gaseous MnBr(CO)3, name: bromotricarbonylmanganese; ωB97M-V//ωB97X-D3(BJ); manganese 3d content of the orbital vacated by vertical electron removal: 79 %; oxygen 2p content of the orbital vacated by vertical electron removal: 10 %; carbon 2p content of the orbital vacated by vertical electron removal: 6 %; root-mean-square radius of the orbital emptied on vertical ionisation: 1.4 Å
gaseous MnBr(CO)4, name: bromotetracarbonylmanganese; ωB97M-V//ωB97X-D3(BJ); manganese 3d content of the orbital vacated by vertical electron removal: 62 %; bromine 4p content of the orbital vacated by vertical electron removal: 25 %; oxygen 2p content of the orbital vacated by vertical electron removal: 7 %; carbon 2p content of the orbital vacated by vertical electron removal: 4 %; root-mean-square radius of the orbital emptied on vertical ionisation: 1.7 Å
gaseous MnCl(CO), name: carbonylchloromanganese; ωB97M-V//ωB97X-D3(BJ); manganese 3d content of the orbital vacated by vertical electron removal: 43 %; carbon 2p content of the orbital vacated by vertical electron removal: 31 %; oxygen 2p content of the orbital vacated by vertical electron removal: 17 %; proportion of the orbital losing an electron on vertical ionization that is not described by the free atoms' occupied shells: 5 %; root-mean-square radius of the orbital emptied on vertical ionisation: 1.6 Å
gaseous Mn(MeCp)(CO)2, name: dicarbonyl(methylcyclopentadienyl)manganese; ωB97M-V//ωB97X-D3(BJ) (remark: a ground state's spin is unsure); manganese 3d content of the orbital vacated by vertical electron removal: 81 %; carbon 2p content of the orbital vacated by vertical electron removal: 11 %; oxygen 2p content of the orbital vacated by vertical electron removal: 6 %; root-mean-square radius of the orbital emptied on vertical ionisation: 1.3 Å
gaseous MnI(CO), name: carbonyliodomanganese; ωB97M-V//ωB97X-D3(BJ); manganese 3d content of the orbital vacated by vertical electron removal: 46 %; carbon 2p content of the orbital vacated by vertical electron removal: 29 %; oxygen 2p content of the orbital vacated by vertical electron removal: 16 %; iodine 5p content of the orbital vacated by vertical electron removal: 5 %; proportion of the orbital losing an electron on vertical ionization that is not described by the free atoms' occupied shells: 4 %; root-mean-square radius of the orbital emptied on vertical ionisation: 1.7 Å
gaseous MnMe(CO), name: carbonyl(methyl)manganese; ωB97M-V//ωB97X-D3(BJ) (remark: a structure keeps a stray imaginary mode); manganese 3d content of the orbital vacated by vertical electron removal: 40 %; carbon 2p content of the orbital vacated by vertical electron removal: 36 %; oxygen 2p content of the orbital vacated by vertical electron removal: 19 %; proportion of the orbital losing an electron on vertical ionization that is not described by the free atoms' occupied shells: 5 %; root-mean-square radius of the orbital emptied on vertical ionisation: 1.6 Å
gaseous MnBr(CO), name: bromo(carbonyl)manganese; ωB97M-V//ωB97X-D3(BJ); manganese 3d content of the orbital vacated by vertical electron removal: 44 %; carbon 2p content of the orbital vacated by vertical electron removal: 30 %; oxygen 2p content of the orbital vacated by vertical electron removal: 17 %; bromine 4p content of the orbital vacated by vertical electron removal: 4 %; proportion of the orbital losing an electron on vertical ionization that is not described by the free atoms' occupied shells: 5 %; root-mean-square radius of the orbital emptied on vertical ionisation: 1.6 Å